According to r²SCAN+SOC, iron monosilicide in #191 has a near-Fermi-level density of states (DOS, window half-width ≈ 0.2 eV) of 0.548 states/eV per atom, a maximum local spin moment of 1.522 Bohr magnetons and a largest single-atom μ_orb (magnitude) of 0.030 Bohr magnetons.
At the PBEsol level, the Ti-Co-Ni compound Ti₄Co₇Ni in #10 (P = 10 GPa) shows a calculated bandgap energy of 0.0 eV.